DFT results

Task: estimate the r2SCAN result for MoP2 (space group Cmc21).
Answer: ΔEf -0.6 eV atom⁻¹

Q: What does PET-OMat-S (machine-learned potential) give for MgZrTe2 (space group P63/mmc)?
A: The ΔEf is -0.8 eV atom⁻¹.

Task: estimate the MS-B86bl result for cubic RbCdF3.
Answer: ΔEf -2.3 eV atom⁻¹

Task: estimate the PBEsol result for Ag3BiO4 (space group I-42m).
Answer: ΔEf -0.3 eV atom⁻¹

Q: What does BEEF-vdW give for BaSr4Sc (space group Amm2) (remark: doubtful: it includes the strain energy of another functional's geometry)?
A: The ΔEf is 0.2 eV atom⁻¹.

Q: What does vdW-DF give for Sc3HfCd4 (space group P4/mmm)?
A: The ΔEf is -0.2 eV atom⁻¹.

Task: estimate the AM05 result for TiNiCo2 (space group P4/mmm) (remark: doubtful: it includes the strain energy of another functional's geometry).
Answer: ΔEf -0.3 eV atom⁻¹

Task: estimate the MACE-MPA-0 (machine-learned potential) result for BaPbTa2S6 (space group P4/mmm).
Answer: ΔEf -1.0 eV atom⁻¹